Calculated properties

the reaction Mo(C6H6)(CO)3* + O* → Mo(C6H6)(CO)2* + CO2* on Mo(110) precovered with 9.1 O per nm² (1.75 nm² cell) was studied in rev-vdW-DF2 (remark: the barrier may be far too high, as the path may not begin at the reactant's lowest pose), where its d$_{TS}$(Mo-C), breaking bond equals 3.04 Å, its d(C–O) at the transition state for the incipient bond equals 1.85 Å, its magnitude of the TS imaginary frequency with the slab atoms held fixed equals 472 1/cm, its net Bader charge on the adsorbate in the activated complex equals -2.44 e and its ZPVE correction to the forward barrier height equals -0.02 eV.